When a surface Si atom (bonded to 3 N, and to C of the adsorbate; 0.2 Å below the adsorbate-free surface's top heavy atom; one of 2 alike) beside reacted ZnEt2 (split into C2H5Zn (on N and Si) and C2H5 (on Si)) on bare (0001)-oriented β-Si3N4 surface (surface coverage 0.67 nm⁻²) is calculated with r2SCAN+rVV10 (remark: the surface is metastable, as it has a lower form; other products may be lower), the shortest Si-N bond distance is 1.63 Å, the max. Si-N bond distance is 1.81 Å and the Si–C(ads) bond length is 1.95 Å.